* gas-phase ion-pair formation e⁻ + WEtCl5 → WCl5⁻ + C2H5⁺ + e⁻: PBE0-D3(BJ)//ωB97X-D3(BJ) (remark: not checked against measurements) 0 K thermochemical threshold energy 5.77 eV
* Mo(C₆H₆)₂(g) + 6 H₂(g) → Mo(s) + 6 C₂H₄(g): RPBE//rev-vdW-DF2 (remark: this method missed its lab check, putting depositions too far uphill) E_elec(products) − E_elec(reactants) -1.30 eV, reaction free energy ΔG(T = 200 °C, pi = 1 bar for each gas) -1.02 eV, reaction free energy ΔG(T = 300 °C, pi = 1 bar for each gas) -1.14 eV, reaction free energy ΔG(T = 400 °C, pi = 1 bar for each gas) -1.23 eV